First-principles data

crystal & symmetry & case & method & remark & result \\
\hline
β-Si$_3$N$_4$ (0001) surface without adsorbates & - & Ga atom (bonded to 3 N of the surface) of reacted GaMe3 (split into Ga (on N) and 3 × CH3 (on Si)), θ = 0.67 nm⁻² & r²SCAN+rVV10 & the surface is metastable, as it has a lower form; other products may be lower & adsorbate–surface Ga–N bond length 1.93 angstrom; height h above the top non-H atom of the adsorbate-free slab -0.4 angstrom \\
Ni_2 cluster adsorbed on Ru(0001) & - & most stable isomer lying flat on the surface & r²SCAN+rVV10 & - & shortest Ni-Ni bond length in the cluster 2.41 angstrom; shortest distance to a surface Ru atom 2.37 angstrom; cluster charge by Bader (QTAIM) partitioning 0.05 e; net spin magnetisation of the cluster by Hirshfeld partitioning 1.4 Bohr magnetons; E$_{adh}$, frozen free-cluster reference (positive = bound) 6.48 eV \\
gas-phase ion-pair formation e⁻ + SiF2(NHtBu) → SiF2⁻ + NHtBu⁺ (rearranged) + e⁻ & - & - & r²SCAN-D4//ωB97X-D3(BJ) & not checked against measurements & thermochemical threshold at 0 K 7.03 eV \\
clean α-Al$_2$O$_3$(0001) & - & F atom (bonded to Al of the surface; one of 2 alike) of reacted SiF2 (split into Si (on O) and 2 × F (on Al)), θ = 0.73 nm⁻² & HSE06 ΔSCF on r²SCAN+rVV10 geometries & its lab check passed, but had no case like this; other products may be lower & F 1s XPS binding energy referred to the vacuum level of the surface before adsorption and calibrated to a single measured peak 688.82 eV \\
Σ21 (4-21)[11-2] symmetric tilt grain boundary in rock-salt TiN & - & - & r²SCAN + Landauer transport & this method missed its lab check on pure metals' clean boundaries; may not be converged & resistance-area product 1.72 fΩ m²; mean electron reflection probability 68.2 %; area-normalized Landauer conductance 0.3976 ×10¹⁵ S/m² \\
CuYSb$_2$ & P4/nmm & after r2SCAN structural relaxation & PBEsol + Boltzmann transport with a constant mean free path & the same calculation in r2SCAN missed its lab check; the mean Hall coefficient's sign depends on the scattering that is assumed; so anisotropic that a polycrystal's value can lie far from the mean & ordinary Hall coefficient for B ∥ a and ω$_{cτ}$ ≪ 1 at 295 K (R$_H$ < 0 for electrons) 2.27 ×10⁻¹⁰ m³/C; 295 K low-field ordinary Hall coefficient (B along c, electrons negative, holes positive) 2.30 ×10⁻¹⁰ m³/C; direction-averaged ordinary low-field Hall coefficient R$_H$ at 295 K (negative for electrons) 2.28 ×10⁻¹⁰ m³/C \\
gas-phase reaction Zn(allyl)Me → ZnMe + allyl & - & - & a collision-limit estimate on ωB97M-V//PBE0-D3(BJ) & not checked against measurements & common logarithm of an upper bound on the high-pressure-limit rate constant in s⁻¹ at 200 °C -9.0; common logarithm of an upper bound on the high-pressure-limit rate constant in s⁻¹ at 300 °C -4.4; common logarithm of an upper bound on the high-pressure-limit rate constant in s⁻¹ at 400 °C -1.1 \\
dissociative attachment process e + ZrF$_3$(OH) → F⁻ + ZrF$_2$(OH) in the gas phase & - & - & CCSD(T)//ωB97X-D3(BJ) & not checked against measurements & thermochemical threshold at 0 K 3.40 eV \\
an O vacancy holding one H in amorphous InGaZnO4 of low density (4.75 g/cm³) & - & Fermi level at the conduction band minimum, against ½O2 and ½H2 & DD-PBE0 & a learned potential made the glass; not checked against measurements & site-to-site variation (standard deviation) of ΔH$_f$ for the defect with charge +1 0.43 eV \\
amorphous indium zinc oxide (1:2 In:Zn) with one O replaced by F & - & site-averaged, Fermi level at the conduction band minimum (n-type limit), ½F$_2$ and ½O$_2$ references & HISS & a learned potential made the glass; not checked against measurements; the sites that gave a value needn't be typical; some sites trap no further electrons; some of its traps are shallow in r2SCAN, and may ionise in a larger cell & charged-state formation energy (q = -1) 0.48 eV \\
amorphous In-Ga-Zn-O (In:Ga:Zn = 1:3:2) & - & O atom (bonded to 2 Ga and 2 Zn; to 2 Ga and 1 Zn without the defect; 3.83 Å from the defect) at interstitial H (charge -1; as H on metal; nearest metals Ga at 1.6 Å, Zn at 2.0 Å, Ga at 2.6 Å, Ga at 2.9 Å and Ga at 3.0 Å) & r2SCAN meta-GGA & not checked against measurements; a learned potential made the glass; usually not the lowest form at this charge; without the cell's charged background, about 0.2 eV higher per unit of positive charge; with the core hole its sign may differ & initial-state chemical shift of the O 1s binding energy from its mean in the defect-free film -0.08 eV; O 1s binding energy shift without final-state effects, relative to the same atom in the absence of the defect -0.18 eV \\
MoSSe/MoSSe bilayer (AbA BcB, bottom layer Se-Mo-S, top layer S-Mo-Se, both read upward) & - & stacking written from the bottom layer up, anion sites capitalized & HSE06 on r²SCAN+rVV10 geometries & not checked against measurements & VB splitting at K (top two bands) 63 meV; average electrostatic potential at the top-layer atoms relative to the bottom-layer atoms -59.8 mV \\
GaN & - & Sr$_{\mathrm{Ga}}$ defect, [defect] = 1×10²⁰ cm⁻³, q = -1, ignoring scattering from mobile carriers & PBEsol (partly with r²SCAN force constants) + T-matrix and Boltzmann transport & the same calculation in r2SCAN missed its lab check on dopants that give free carriers; from a small supercell, whose images affect the defect strongly & mean rate of pure mass-difference scattering of phonons by defects at 1 THz 0.0033 ns⁻¹; mean rate of pure mass-difference scattering of phonons by defects at 1.5 THz 0.018 ns⁻¹; mean rate of pure mass-difference scattering of phonons by defects at 2 THz 0.063 ns⁻¹; mean rate of pure mass-difference scattering of phonons by defects at 3 THz 0.48 ns⁻¹; mean rate of pure mass-difference scattering of phonons by defects at 4 THz 3.9 ns⁻¹; mean rate of pure mass-difference scattering of phonons by defects at 6 THz 5.8 ns⁻¹ \\
ZrAl & Cmcm & Zr-Al divacancy & DFT (PBEsol) & the same calculation in r2SCAN missed its lab check on diffusion in compounds & effective energy of formation of the defect at 300 °C, stoichiometric crystal 4.36 eV \\
wurtzite AlN with 4.17% Sr and 4.17% Si on the cation sublattice & - & stress-free, Al$_{44}$Sr$_2$Si$_2$N$_{48}$ SQS supercell, one configuration & r²SCAN+rVV10 & this method missed its lab check & thickness-extensional coupling factor squared, k_t² 6.4 % \\
bare cobalt(0001) & - & bis(cyclopentadienyl)cobalt adsorbed on a full inhibitor layer of (dimethylamino)trimethylsilane (bound by SiMe3(NMe2) → SiC5H14N* + ½ H2; 2.0 per nm²), less one molecule per cell,, in-plane cell area 1.47 nm² & transition-state theory on rev-vdW-DF2//r²SCAN+rVV10 & not checked against measurements; with estimated vibrations & k$_B$ T² d ln k$_{des}$/dT for molecular desorption at 250 °C 1.03 eV; common logarithm of k$_{des}$ in s⁻¹ for the molecularly adsorbed species leaving intact at 150 °C 4.2; common logarithm of k$_{des}$ in s⁻¹ for the molecularly adsorbed species leaving intact at 250 °C 6.5; common logarithm of k$_{des}$ in s⁻¹ for the molecularly adsorbed species leaving intact at 350 °C 8.1 \\
the gas-phase reaction MoOF4 + C6H5OH → MoO(OC6H5)F3 + HF & - & second reactant: a molecular model of a phenolic hydroxyl; surface modeled: an oxidised carbon mask, or a resist & PBE0-D3(BJ)//ωB97X-D3(BJ) & not checked against measurements & enthalpy change of the reaction at 298 K -4.3 kJ/mol \\
gas-phase reaction Rh(allyl)(C2H4)2 → Rh(C2H4)2 + allyl & - & - & a collision-limit estimate on CCSD(T)//PBE0-D3(BJ) & not checked against measurements; the program warned about an electronic state & common logarithm of an upper bound on the high-pressure-limit rate constant in s⁻¹ at 200 °C -11.8; common logarithm of an upper bound on the high-pressure-limit rate constant in s⁻¹ at 300 °C -6.3; common logarithm of an upper bound on the high-pressure-limit rate constant in s⁻¹ at 400 °C -2.5 \\
bare Cu(111) & - & reaction [C2H5O]* + Hf(NMe2)4 → NMe2* + [C2H5O]Hf(NMe2)3 (Hf(NMe2)4 = tetrakis(dimethylamido)hafnium) at a full inhibitor layer of ethanol (bound by EtOH → C2H5O* + ½ H2; 4.7 per nm²), less one molecule per cell,, 1.48 nm² cell & rev-vdW-DF2//r²SCAN+rVV10 & not checked against measurements & overall energy change of reaction from isolated reactants to isolated products -0.29 eV \\
interstitial Ti inside the layer in free-standing monolayer 1T-PtSe2 & - & - & HSE06 hybrid DFT & such values missed their lab check & (2+/+) defect level above the top of the valence band -0.38 eV; (2+/+) defect level below the bottom of the conduction band 2.36 eV; (+2/+1) transition level referenced to vacuum -6.52 eV; (+/0) defect level above the top of the valence band 0.40 eV; (+/0) defect level below the bottom of the conduction band 1.58 eV; (+1/0) transition level referenced to vacuum -5.73 eV \\
a-InZnO (In:Zn = 1:3) & - & In atom (bonded to 6 O at 2.19 to 2.30 Å), defect-free, melt-quenched sample 4 & LAK on r²SCAN geometries & such values missed their lab check, which had only other elements; a learned potential made the glass & QCC C_Q for In-115 130 MHz \\
wurtzite-structure GaN with 33.3% of its cation sites occupied by Y & - & (0001)-oriented film at +2% biaxial strain, single Ga$_{32}$Y$_{16}$N$_{48}$ special quasirandom structure, monodomain & r²SCAN+rVV10 & this method missed its lab check & piezoelectric strain coefficient d$_{33}$,f of a clamped thin film, normal to the film plane 10.59 pm/V \\
AlSb & F-43m & interstitial Ti, with the pure elements as reservoirs & r²SCAN+rVV10 with HSE06 band edges & a lower state may be missing; not checked against measurements & energy of defect formation with the Fermi level at the gap centre 0.95 eV; ground-state defect charge for E$_F$ − E$_V$ = E$_g$/2 1 e \\
Bi_6 cluster adsorbed on Ti(0001) & - & minimum-energy configuration found, non-reacted with the surface & DFT (PBEsol) & the same calculation in r2SCAN+rVV10 missed its lab check; a larger cell may hold a lower, longer shape; the program warned about an electronic state; the slab's magnetism may be an artefact & −E$_{form}$ per atom of the adsorbed cluster, relative to isolated adatoms (positive = stable) 0.02 eV; dissociation energy for loss of one atom as an isolated adatom -0.09 eV; cohesive energy per atom of the adsorbed cluster, including its bonding to the surface, vs. free atoms (positive = bound) 4.50 eV; fragmentation energy into adsorbed clusters of 4 and 2 atoms -0.17 eV; fragmentation energy into adsorbed clusters of 3 and 3 atoms -0.35 eV \\